DFT results

| Formula | Space group | Case | Method | Result |
|---|---|---|---|---|
| MoAg | P21/m, monoclinic | (010) surface, 12.3 Å film | DFT (PBEsol) | WF 4.58 eV |
| LiPt2Sn | P63/mmc | In substituting for Li, 1 in 8 | SCAN | density of states N(E) averaged over approximately EF ± 0.4 eV 0.396 states/eV per atom |
| fluorite-type lutetium dihydride | Fm-3m, cubic | (111) surface, 8.7 Å film | DFT (PBE) | z_max − z_min of the slab's atomic positions 7.503 angstrom; shortest interatomic distance d_min 2.083 angstrom |
| Ga3Al3As5Sb | P3m1 | Ge substituting for Ga (site 3 of 3), 16.7% Ge | DFT (PBE) | unit-cell edge length a 4.141 angstrom; lattice parameter c 20.23 angstrom; ⟨d⟩ from the doped site to its 4 NNs 2.563 angstrom; volume change per atom 0.849 % |